First-principles data

bare W(110) versus amorphous Si<sub>3</sub>N<sub>4</sub> with surface densities of 4.3 nm⁻² NH<sub>2</sub> and 4.3 nm⁻² NH, initial uptake of Mo(CO)6 after the inhibitor aniline (100 Pa; a layer with a one-molecule gap in each cell wherever it stays), precursor pressure of 10 Pa
functional: transition-state theory on r²SCAN+rVV10 (no better than guessing on published processes)
remark: this method missed its lab check on sticking probabilities; first steps on ideal surfaces, not a film's selectivity; one patch of a glass that a learned potential made; the slab has a lower form; this approach missed its lab check on selectivity; uptake on W(110) may be too high
log10(R_W(110)/R_Si<sub>3</sub>N<sub>4</sub>) for uptake at 150 °C: 11.8
log10(R_W(110)/R_Si<sub>3</sub>N<sub>4</sub>) for uptake at 250 °C: 10.3
log10(R_W(110)/R_Si<sub>3</sub>N<sub>4</sub>) for uptake at 350 °C: 9.3